Calculated properties

With DD-PBE0 on HSE06 geometries, we obtain for a F_O center in monoclinic ZrO2 (P21/c) (charge 0, spin 1/2, on the O site with 3 Zr at a mean 2.09 Å, about C1 symmetry, nucleus: Zr with 6 O at 2.09 to 2.29 Å and 1 F at 2.22 Å, with the most spin) (remark: not checked against measurements) a ⁹¹Zr quadrupole coupling constant C_Q of -23.9 MHz.